Simulation summary

crystal & space group & functional & average partial charge on sodium by Bader partitioning [e] & average partial charge on manganese by Bader partitioning [e] & average partial charge on phosphorus by Bader partitioning [e] & average partial charge on oxygen by Bader partitioning [e] & average partial charge on fluorine by Bader partitioning [e] \\
\hline
monoclinic Na$_{4}$Mn$_{2}$(P$_{2}$O$_{7}$)F$_{6}$ & P2/c & r2SCAN+U & 0.91 & 2.00 & 3.86 & -1.54 & -0.76 \\